DFT results

Q: What does rev-vdW-DF2 give for the elementary step Ru(CO)2* → Ru(CO)* + CO* on the Ru/Si-terminated (110) surface of RuSi in the CsCl structure type?
A: The length of the breaking Ru-C bond in the transition state is 2.29 Å, the transition-state imaginary-mode wavenumber with immobile slab atoms, sign dropped is 100 cm-1, the net Bader charge on the adsorbate in the activated complex is -0.91 e and the change in forward activation energy on including zero-point energy is -0.04 eV.

Q: What does r2SCAN+rVV10 give for a surface O atom (bonded to H and 2 Al; donating an H bond to O; 2.5 Å below the adsorbate-free surface's top heavy atom) beside intact adsorbed TiF4 on amorphous Al2O3 with a surface OH density of 7.2 nm⁻² (adsorbate coverage of 0.90 per nm²) (remark: one small patch, and a learned potential made the glass; the surface is metastable, as it has a lower form; partly dissociated, with a bond stretched by over 18%; a bond of the surface opens)?
A: The bonded O–H distance is 1.00 Å, the O-Al bond length (min) is 1.79 Å, the d_max(O–Al) is 1.80 Å and the H···O distance of the donated hydrogen bond is 1.73 Å.

Q: What does B2GP-PLYP-D3(BJ)//ωB97X-D3(BJ) give for the gas-phase dissociative ionization e⁻ + H2S2 → HSS + H⁺ + 2 e⁻ (parent molecule: disulfane) (remark: not checked against measurements)?
A: The minimum energy thermochemically required for the reaction at 0 K is 16.56 eV.

Q: What does ωB97M-V//ωB97X-D3(BJ) give for gaseous NbOF (name: fluorooxoniobium) (remark: not checked against measurements; spin-contaminated)?
A: The electron affinity (vertical) is 1.23 eV.